Simulation summary

Q: What does r2SCAN meta-GGA give for Sc3Pt7Si4 (C2/m, no. 12)?
A: The ⟨V_Bader⟩(Sc) is 10.5 Å^3, the ⟨V_Bader⟩(Pt) is 21.1 Å^3 and the ⟨V_Bader⟩(Si) is 10.8 Å^3.

Q: What does r2SCAN+rVV10 give for GdHBrCl (P-3m1, no. 164)?
A: The EFG tensor eigenvalue Vzz for Gd is 11.3 ×10²¹ V/m², the (Vxx − Vyy)/Vzz at the Gd site is 0.00, the Gd NQCC (absolute value) is 346 MHz, the highest ν_NQR(Gd) is 173 MHz, the EFG tensor eigenvalue Vzz for H is -0.51 ×10²¹ V/m² and the (Vxx − Vyy)/Vzz at the H site is 0.00.